Calculated properties

Task: estimate the r2SCAN+rVV10 result for the band of the Hf-O stretch of OH bonded to Hf (mixed with the bend of OH bonded to Hf; the 2nd highest in wavenumber of 3 such; one mode per cell) at the reacting site before the step Hf-O-H* + ZrCl4 → Hf-O-ZrCl3* + HCl (earlier: HfCl4 binds at O-H and loses Cl as HCl, then H2O replaces the grafted group's Cl with OH, releasing HCl (three times)) on (101)-oriented alpha-cristobalite SiO2 with 4.9 Q3 Si-OH surface sites per nm² (cell covering 1.6 square nanometres).
Answer: ⟨d⟩ of the stretching bonds 1.984 Å and longitudinal Cartesian force constant between the bonded atoms 17.5 eV/Å²